DFT results

r2SCAN+rVV10 predicts that C18H10S2 [P21/c] has a C–H nearest-neighbor distance of 1.08 Å, a shortest C–C bond length of 1.39 Å and a C–S nearest-neighbor distance of 1.74 Å.
DFT (r2SCAN) predicts that Cs2Cr2UO9(NO3)2 [P-1] has a theoretical E_gap of 2.60 eV.